compound & case & theory & remark & maximum cumulative energy rise as the domain wall passes the defect, easier direction [eV] & overall energy barrier for the domain wall to pass the defect, harder direction [eV] \\
\hline
Sc_Al–V_N pair at the 180° domain wall lying in the (21-30) plane of wurtzite AlN & IDB* inversion domain boundary, kinks every 2½ unit cells, wall step by motion of these kinks, defect charge +1, positions (0.333, 0.667, 0) and (-0.333, 0.333, 0) in units of the nonpolar parent's lattice vectors, 1 defect per 82 Å² of wall & HSE06 on r2SCAN+rVV10 geometries & not checked against measurements; uncorrected for its images' field, which can attract the wall & 1.386 & 1.386 \\
Y in place of Hf paired with a vacancy of O at the head-to-tail 90° domain wall on (011) in polar orthorhombic (Pca21) HfO2 & a twin that exchanges b and c, by the operation (a,c,b), charge +1, defect at (0.5, 0, 0.5) and (0.25, -0.25, 0.75) of the non-polar parent's cell, 3-fold O site, one defect per 74 Å² of wall, wall moving with oxygen staying in its cation tetrahedron & r2SCAN on r2SCAN+rVV10 geometries & not checked against measurements; the periodic cell distorts the wall's potential step; the wall slides freely from some places; only estimated from the clean wall's barrier; uncorrected for its images' field, which can attract the wall & 0.971 & 1.049 \\
vacant O site at the 180° domain wall lying in the (010) plane of the polar o-phase (Pca2₁) of HfO$_2$ & with the tetragonal pattern kept and the polar layers in register, at -1% biaxial strain across the polar axis, charge +2, defect at (0.25, 0.25, 0.25) of the non-polar parent's cell, 4-fold O site, one defect per 53 Å² of wall, wall moving with oxygen staying in its cation tetrahedron & r2SCAN on r2SCAN+rVV10 geometries & not checked against measurements; the wall slides freely from some places; uncorrected for its images' field, which can attract the wall & 1.045 & 1.045 \\
vacant O site at the 180° domain wall lying in the (100) plane of the polar o-phase (Pca2₁) of Hf$_{0.5}$Zr$_{0.5}$O$_2$ & with the tetragonal pattern reversed and the polar layers in register, cations ordered in planes that alternate along c, charge +2, defect at (0.25, 0.25, 0.25) of the non-polar parent's cell, 4-fold O site, one defect per 51 Å² of wall, wall moving with oxygen crossing the cation plane & HSE06 on r2SCAN+rVV10 geometries & not checked against measurements; the wall slides freely from some places; a well on the path isn't counted; uncorrected for its images' field, which can attract the wall & 0.530 & 0.582 \\